r2SCAN+SOC predicts that tetragonal Nb-Cu compound NbCu2 (space group I4/mmm) (on the lattice of NbPt2) has a density of states within about 0.2 eV of the Fermi energy of 0.986 states/eV per atom and an average band velocity magnitude at E_F of 2.866 10⁵ m/s.
PBEsol predicts that tetragonal GeHf2SiSb2 (space group P-4m2) (on the lattice of GeNb2SiSb2) has a density of states within about 0.2 eV of the Fermi energy of 0.303 states/eV per atom, an orientationally averaged unscreened plasma frequency of 4.641 eV, a Drude ħω_p (ab-plane component) of 5.327 eV, an intraband plasma energy for polarisation parallel to the c axis of 2.804 eV, a directionally averaged resistivity–mean free path product of 17.05 10⁻¹⁶ Ω m² and a resistivity–mean free path product in the basal plane of 12.95 10⁻¹⁶ Ω m².
PBEsol gives cubic Cu-Ga compound Cu3Ga (space group Fm-3m) a density of states within about 0.2 eV of the Fermi energy of 0.267 states/eV per atom and an average band velocity magnitude at E_F of 11.77 10⁵ m/s.
SOGGA gives hexagonal HfWSe2Te2 (space group P-6m2) a density of states within about 0.2 eV of the Fermi energy of 0.387 states/eV per atom.
vdW-DF3-opt1 predicts that rhombohedral Hf2CCd (space group R3m) (on the lattice of Hf2CSn) has a density of states within about 0.2 eV of the Fermi energy of 0.599 states/eV per atom and an average band velocity magnitude at E_F of 3.319 10⁵ m/s.
LAK gives tetragonal V-Mo compound V5Mo2 (space group I4/mmm) a density of states within about 0.2 eV of the Fermi energy of 1.199 states/eV per atom.
HSE06 gives tetragonal Hf-Pt-Ni compound HfPt2Ni (space group P4/mmm) a density of states within about 0.2 eV of the Fermi energy of 0.121 states/eV per atom.
HSE06 gives MAX-phase V2GaC (+3.6% uniaxial strain along [11-20]) a density of states within about 0.2 eV of the Fermi energy of 0.428 states/eV per atom, a ΔE vs. the undeformed cell of 14.58 meV/atom and an applied uniaxial stress (σ > 0 for tension) of 10.47 GPa.
HSE06 predicts that AlHfIr2 (space group Fm-3m) (on the lattice of MgHfIr2) has a density of states within about 0.2 eV of the Fermi energy of 0.744 states/eV per atom and an average band velocity magnitude at E_F of 3.677 10⁵ m/s.
mBEEF predicts that orthorhombic In4AlP4Bi (space group Imm2) has a density of states within about 0.2 eV of the Fermi energy of 0.054 states/eV per atom.
r2SCAN predicts that orthorhombic titanium ruthenium tungsten nitride (TiRuW2N4) (space group Pmm2) has a density of states within about 0.2 eV of the Fermi energy of 0.418 states/eV per atom.
MS0 predicts that Pt2Ag (space group P-3m1) has a density of states within about 0.2 eV of the Fermi energy of 0.979 states/eV per atom and an average band velocity magnitude at E_F of 4.689 10⁵ m/s.
BLYP predicts that tetragonal Sc-Ti-Pt-Al compound ScTiPt4Al2 (space group P4/mmm) has a density of states within about 0.2 eV of the Fermi energy of 0.586 states/eV per atom.
SG4 gives triclinic Mg-Hf-Zr compound Mg3Hf4Zr2 (space group P-1) (at 1 GPa) a density of states within about 0.2 eV of the Fermi energy of 0.578 states/eV per atom.
HSE06 predicts that orthorhombic barium copper phosphide (Ba2Cu3P) (space group Pmm2) (on the lattice of Ba2Pd3P) has a density of states within about 0.2 eV of the Fermi energy of 0.375 states/eV per atom.
r2SCAN+D3(BJ) gives MoSbBi (space group I4/mmm) (at 4 GPa) (remark: doubtful) a density of states within about 0.2 eV of the Fermi energy of 0.529 states/eV per atom.
PBEsol gives rhombohedral Ti3MoC3N (space group R3m) a density of states within about 0.2 eV of the Fermi energy of 0.376 states/eV per atom, a VRH shear modulus G of 204.6 GPa, a polycrystalline Young's modulus (Hill) of 499.9 GPa, a single-crystal elastic constant C11 of 565.4 GPa, a single-crystal elastic constant C12 of 150.5 GPa and a single-crystal elastic constant C13 of 181.4 GPa.
vdW-DF3-opt2 predicts that trigonal cobalt aluminum silicide (Co2Al2Si) (space group P-3m1) (-2% uniaxial strain along [0001]) has a density of states within about 0.2 eV of the Fermi energy of 0.605 states/eV per atom, a ΔE vs. the undeformed cell of 4.614 meV/atom and an applied uniaxial stress (σ > 0 for tension) of -5.694 GPa.
PBEsol+D3(BJ) gives tetragonal magnesium mercury oxide (MgHg3O4) (space group I4/mmm) a density of states within about 0.2 eV of the Fermi energy of 0.091 states/eV per atom.
LDA predicts that monoclinic zirconium titanium selenide (ZrTiSe4) (space group P2/m) has a density of states within about 0.2 eV of the Fermi energy of 0.243 states/eV per atom.
LDA predicts that PbSi3C3Sn (space group Pm) (-1% biaxial strain in the (001) plane) has a density of states within about 0.2 eV of the Fermi energy of 0.258 states/eV per atom, a ΔE vs. the undeformed cell of 2.136 meV/atom and a ⟨σ_∥⟩ (tension positive) of -2.328 GPa.
WC gives tetragonal copper tin silicide (Cu5SnSi) (space group P4/mmm) a density of states within about 0.2 eV of the Fermi energy of 0.279 states/eV per atom.
HSE06 predicts that cubic Au-Sn-Bi compound AuSnBi (space group F-43m) (remark: doubtful) has a density of states within about 0.2 eV of the Fermi energy of 0.304 states/eV per atom.
r2SCAN predicts that trigonal aluminum carbide (Al2C) (space group P-3m1) has a density of states within about 0.2 eV of the Fermi energy of 0.305 states/eV per atom.